Computed values

Crystal; System; Functional; Remark; Core-level Si 2p3/2 binding-energy shift (relative to Si bonded to 3 H and N in gaseous SiH3(NSi2H6)) [eV]
OH-terminated amorphous SiO2 (4.1 OH nm⁻²); "Si atom (in H8NSi3; bonded to 2 H and N, and to O of the surface) of the adsorbed product of the step O-H* + SiH3(NSi2H6) → O-SiH2(NSi2H6)* + H2, coverage 0.69 per nm²"; HSE06 ΔSCF on r2SCAN+rVV10 geometries; "not checked against measurements; one small patch, and a learned potential made the glass; the surface is metastable, as it has a lower form; the product may have lower forms"; 0.36